First-principles data

According to optB88-vdW, B2 IrAl has a change in relaxed volume from rev-vdW-DF2's of 1.0 %.
According to ωB97M-V//ωB97X-D3(BJ), the reactant complex of the gas-phase reaction Al(CH3CH(CH3)O)(CH3)2 + Si(OH)(NH2)3 → Al(CH3CH(CH3)O)(OSi(NH2)3)(CH3) + CH4 (singlet; second reactant: a molecular model of a silanol on nitride; surface modeled: silicon nitride) (remark: not checked against measurements) has an enthalpy at 298 K relative to the separated reactants of -129.6 kJ/mol.